Simulation summary

Compound & Functional & Remark & Result \\
\hline
Ge$_{25}$Sb$_{7}$Se$_{68}$ glass (at.%) & r2SCAN meta-GGA & a learned potential made the glass & ε$_{s}$ 10.0 \\
Si$_{0.73}$Ba$_{0.27}$O$_{1.22}$N$_{0.34}$ glass & r2SCAN meta-GGA & a learned potential made the glass & ε$_{s}$ 9.06 \\
amorphous Ge16Sb11Se73 & r²SCAN with HSE06's shift & a learned potential made the glass; this method failed a lab check: Tauc gap, between like materials & computed Tauc bandgap E$_{g}$ 1.57 eV \\
ZrO$_{2}$–Y$_{2}$O$_{3}$ glass (88.3 mol% ZrO$_{2}$, 11.7 mol% Y$_{2}$O$_{3}$) & r²SCAN with HSE06's shift & a learned potential made the glass & computed Tauc bandgap E$_{g}$ 5.17 eV; n at 633 nm 2.150 \\
amorphous Si19As15Se66 & r²SCAN+rVV10 & a learned potential made the glass & density (d) 3.703 g/cm^3; elastic modulus (E) 12.1 GPa; mean coordination 2.53; avg. bond length 2.343 Å; energy of formation from the elements -0.247 eV/atom \\
amorphous Sb44S56 & r²SCAN+rVV10 & a learned potential made the glass & density (d) 4.204 g/cm^3; elastic modulus (E) 20.0 GPa; mean coordination 2.53; avg. bond length 2.531 Å; energy of formation from the elements -0.181 eV/atom \\
amorphous In74Si15Sn11 oxide & r2SCAN meta-GGA & a learned potential made the glass & ε$_{s}$ 14.6 \\
In$_{2}$O$_{3}$-SnO$_{2}$-Ga$_{2}$O$_{3}$ glass (molar ratio 35.7:57.1:7.1) & r²SCAN with HSE06's shift & a learned potential made the glass & n at 633 nm 2.088 \\
Si$_{0.79}$Al$_{0.12}$Zr$_{0.09}$O$_{0.5}$N$_{0.96}$ glass & r²SCAN with HSE06's shift & a learned potential made the glass & computed Tauc bandgap E$_{g}$ 3.73 eV; n at 633 nm 1.964 \\
HfO$_{2}$–Y$_{2}$O$_{3}$–La$_{2}$O$_{3}$ glass (75.8 mol% HfO$_{2}$, 16.8 mol% Y$_{2}$O$_{3}$, 7.5 mol% La$_{2}$O$_{3}$) & r²SCAN+rVV10 & a learned potential made the glass & density (d) 7.798 g/cm^3; elastic modulus (E) 117 GPa; mean coordination of the cations 6.38; avg. bond length 2.206 Å; energy of formation from the elements -3.78 eV/atom \\
Bi$_{2}$O$_{3}$–PbO glass (37.9 mol% Bi$_{2}$O$_{3}$, 62.1 mol% PbO) & r²SCAN with HSE06's shift & a learned potential made the glass & computed Tauc bandgap E$_{g}$ 2.85 eV; n at 633 nm 2.347 \\
amorphous Ga15Ge8Te77 & r²SCAN with HSE06's shift & a learned potential made the glass & n at 1550 nm 4.179 \\